According to r²SCAN+SOC, Al1 B1 Ga2 Sb4 [P3m1] ((0001) in-plane biaxial strain of -2%) has a density of states within about 0.2 eV of the Fermi level of 0.027 states/eV per atom, an energy relative to the unstrained cell of 9.288 meV/atom and a mean in-plane stress, positive in tension of -2.934 GPa.
At the r²SCAN+rVV10 level, 2H-tin disulfide shows a volume of 23.1 Å³ per atom.
According to DFT-LDA, Fe5 Ga1 [C2/m] (uniaxial [010] strain of +2.4%, laterally clamped) has a magnetic moment of 1.90 μB per atom.
At the r²SCAN+D3(BJ) level, S8 Sn1 Ti3 [C2/m] shows a density of 3.552 g/cm³, a mean distance to the nearest neighbour of 2.442 Å, a lattice constant a of 23.78 Å, a lattice constant b of 3.474 Å, a lattice constant c of 6.059 Å and a β of the conventional cell of 104.3 °.
According to MACE-MPA-0 (machine-learned potential), Cd3 S4 Se1 Zn2 [R3m] (-1.5% strain applied along the [11-20] axis) (remark: without LO-TO splitting) has a highest zone-center phonon of 308 cm⁻¹.
At the PET-OMAD-S (machine-learned potential) level, Ga5 La1 Pd1 [P4/mmm] (remark: without LO-TO splitting) shows a highest zone-center phonon of 209 cm⁻¹.
At the r²SCAN level, Mg3Sc3Zn2Al [P-62m] (on the lattice of Mg3Y3Zn2Al) shows a resistivity from phonons at 300 K (in the basal plane) of 97.14 μΩ cm, a resistivity from phonons at 300 K (along c) of 23.41 μΩ cm, an electron-phonon coupling constant λ of 0.379 and an electrons' mean free path at 300 K of 4.646 nm.
At the r²SCAN+D3(BJ) level, F2 O3 Te2 [P-1] ((001) in-plane biaxial strain of +1%) shows a lowest optical phonon at the zone centre (negative if imaginary) of 76.17 cm⁻¹.
According to DFT-LDA, Ga1 N3 Sc1 Y1 [P3m1] (remark: doubtful: it includes the strain energy of another functional's geometry) has a formation energy of -1.72 eV per atom.
According to r²SCAN+D3(BJ)-ATM, Cu2SnBr6 [R-3] (at 8 GPa) has a calculated smallest direct gap of 0.607 eV.
At the r²SCAN level, Ga2 Mg1 Sr1 Zn1 [I-4m2] (under an applied pressure of 3 GPa) (remark: without LO-TO splitting) shows a highest zone-center phonon of 265 cm⁻¹.
At the optB88-vdW level, As3 Ga1 In3 N1 [P3m1] (remark: without LO-TO splitting) shows a highest zone-center phonon of 460 cm⁻¹.